ZrS2I2, sheet | DFT-r2SCAN | electron affinity 4.58 eV
V₂CuF₁₂, O dopant on a F site (site 6 of 6) in a sheet, 8.33% O | HISS (remark: doubtful) | electron affinity 7.45 eV
(110)-oriented AgNaC₂ surface (#123), 10.5 Å film | PBEsol+D3(BJ) | electron affinity 3.72 eV
(110)-oriented Si surface (#11), 9.7 Å film, hydrogen-capped | DFT-HSE06 | electron affinity 3.41 eV
(11-20)-oriented CdCaPH surface (#186), 8.4 Å film | HISS | electron affinity 2.37 eV
RhPoBr (#12), sheet, 1 layer | HSE06+D3 | electron affinity 3.73 eV
(110)-oriented CaSr₂BN₃ surface (#123), 10.4 Å film | DFT-HSE06 | electron affinity 1.33 eV
Zn5SSe2Te2 (Cm), (010) surface, 6.1 Å film | DFT-r2SCAN | electron affinity 3.51 eV